formula	space group	functional	remark	energy of mixing from Si3P4 and Ge3P4 in the P31c structure [meV/atom]
ordered Si1.75Ge1.25P4	No. 1	WC	doubtful: it includes the strain energy of another functional's geometry	1.819